Q: What does PBE+D3(BJ) give for SiPBr (Ima2) (+1% uniaxial strain along [001])?
A: The longest distance from P to its first shell of neighbours is 2.155 Å and the mean transverse strain is -0.417 %.

Q: What does LDA give for InGaO3 (#155)?
A: The calculated smallest direct gap is 1.493 eV.
In experiments on InGaO3 (β-Ga2O3 type, C2/m), the band gap is 3.3 eV (approximate).